First-principles data

r2SCAN+rVV10//rev-vdW-DF2 run on the reaction Ru(dmbd)* + O* → Ru* + CH3C(CH2)C(CH2)(CH3)O* on Ru(10-11), dmbd: 2,3-dimethylbutadiene (remark: the same calculation in rev-vdW-DF2 missed its lab check; the saddle is only one stage's, and another may be higher; DFT didn't follow the whole path) finished: reaction barrier referenced to the separately adsorbed reactants = 2.77 eV
r2SCAN+rVV10 run on Ta_5 cluster adsorbed on a freestanding MoS2 monolayer with a top-side S vacancy concentration of 1/16, most stable structure that is 3D or stands on the surface finished: shortest Ta-Ta distance in the cluster = 2.50 Å, min. distance to a surface sulfur atom = 2.44 Å, Q_Bader of the cluster = 2.05 e, total Hirshfeld spin moment of the cluster = 0.9 Bohr magnetons, energy to detach the cluster from the support with its shape held frozen (positive if bound) = 8.15 eV